Calculated properties

DD-r2SCANH run on LiCd2InTe2Se2 (Fmm2) finished: theoretical band gap = 2.23 eV
HISS run on Ca2NiRh (Immm) finished: theoretical band gap = 0.00 eV
HSE06 run on Cu5In (#155) finished: theoretical band gap = 0.00 eV
HISS run on Hf3ZrC2S2 (#156) finished: theoretical band gap = 0.00 eV
mTASK run on MgLaCuP2 (#8) finished: theoretical band gap = 1.15 eV
HSE06 run on MgCdZn2O4 (#119) finished: theoretical band gap = 1.81 eV
HSE06 run on In2GaAlAs4 (#156) finished: theoretical band gap = 0.72 eV
r2SCAN0 run on β-BeO finished: theoretical band gap = 10.35 eV [expt.: BeO (P63mc): band gap 10.6 eV]
r2SCAN+D3(BJ) run on Cd2Zn3S3Se2 (#160) finished: theoretical band gap = 1.27 eV
PBEsol run on LuBiO3 (R-3), at 4 GPa finished: theoretical band gap = 2.32 eV
HSE06 run on TiRu2RhAl2 (#10) finished: theoretical band gap = 0.00 eV
PBEsol run on HfNb2O7 (Pa-3) finished: theoretical band gap = 3.74 eV